| formula | space group | theory | permittivity at 633 nm (ε1) | permittivity at 633 nm (ε2) |
|---|---|---|---|---|
| La4N3F | Cmmm | DFT-r2SCAN | 0.67 | 1.5 |
| Ga4 Mg1 Pd3 Sr2 | P-4m2 | DFT-r2SCAN | -14 | 11 |
| Ca8 Mg1 Pd2 | C2/m | DFT-r2SCAN | -9.4 | 6.1 |
| Al2 Pd6 Ti1 | C2/m | DFT-r2SCAN | -5.5 | 27 |
| BaPdBi | P63/mmc | r2SCAN+rVV10 | -0.66 | 12 |
| Cr4 Hf1 V1 | F-43m | DFT-r2SCAN | -0.72 | 54 |
| Pd1 Ru3 Zr4 | Pmmm | DFT-r2SCAN | 1.1 | 19 |
| As2 Hf1 Sr1 | R3m | r2SCAN+rVV10 | 1.4 | 13 |